{"compound": "tetragonal SnGeO₂", "space_group": "P4mm, tetragonal", "system": "biaxially strained by -1.5% in the (001) plane", "method": "r2SCAN+rVV10", "softest optical mode frequency at q = 0 (negative if unstable) [cm-1]": 94.64}
{"compound": "trigonal CsLiPdF₆", "space_group": "P312, trigonal", "method": "HSE", "calculated band gap [eV]": 4.5}
{"compound": "tetragonal Ca₄ZnSe₅", "space_group": "I-4m2, tetragonal", "method": "GGA-PBEsol", "calculated smallest valence-to-conduction band gap at the same k-point [eV]": 1.968}
{"compound": "monoclinic In₆Sb₃Te₂Se", "space_group": "C2/m, monoclinic", "method": "TM", "density of states N(E) averaged over approximately EF ± 0.4 eV [states/eV per atom]": 0.343}